crystal; symmetry; case; theory; result
Y2BiO2; I4/mmm; Hf_Bi center, 1 in 5; DFT-HSE06; energy of substitution 2.7 eV
In4P2AsSb; I-4; Si_P center (site 1 of 2), 1 in 10; DFT-r2SCAN; "unit-cell parameter a 6.130 Å; lattice constant c 12.20 Å; doped-site bond distance d_avg, averaged over the 4 nearest neighbours 2.562 Å; atomic volume change ΔΩ/Ω_0 0.328 %"